First-principles data

formula	space group	functional	result
TaCrIr2	#139	r2SCAN + SOC	magnetic anisotropy energy density 4.78 MJ/m³; magnetic anisotropy energy (MAE) 1.8 meV per magnetic atom
CePa8	#139	DFT (r2SCAN)	N_5d(EF) of Ce in states/(eV·Ce atom) 0.33; N_4f(EF) of Ce in states/(eV·Ce atom) 1.20; N_6d(EF) of Pa in states/(eV·Pa atom) 0.36; N_5f(EF) of Pa in states/(eV·Pa atom) 1.21